BaFeS2O8 (space group P-3), neutral O vacancy (4-fold site), 36-atom cell
functional: HISS
calculated energy gap between occupied and unoccupied states: 5.712 eV
cell spin magnetic moment: 12 μ_B
maximum atom-resolved spin moment: 3.608 μ_B